GGA-PBEsol run on Hf3VSe8, As substituting for Se (next to 3 Hf) in a sheet, 4.17% As (remark: doubtful) finished: ΔA_atom/A_atom = 0.439 %